Simulation summary

1. Pt₂Ru (Immm, #71): DFT-r2SCAN states at the Fermi level 1.24 per eV per atom
2. Ag₆Pd₂Mg (C2/m, #12): DFT-r2SCAN states at the Fermi level 0.27 per eV per atom